1. trigonal K₃FeV₂O₈ (No. 164): r2SCAN+U average QTAIM charge of K 0.86 e, average QTAIM charge of Fe 2.02 e, average QTAIM charge of V 2.24 e, average QTAIM charge of O -1.14 e
2. monoclinic AgPt(SO₄)₂ (No. 12): r²SCAN average QTAIM charge of Ag 0.83 e, average QTAIM charge of Pt 1.51 e, average QTAIM charge of S 4.01 e, average QTAIM charge of O -1.30 e